DFT results

formula  symmetry  system  method  total spin population on the C atoms [electrons]  total spin population on the S atoms [electrons]  total spin population on the Si atoms [electrons]  total spin population on the Ti atoms [electrons]
4H-carborundum  P6₃mc, hexagonal  Ti–S defect pair (Ti_Si–S_C), 4H, q = 0, S = 1, kk configuration (quasi-cubic C and Si sites), C3v symmetry  DD-PBE0 on HSE06 geometries  0.31  0.12  0.40  1.17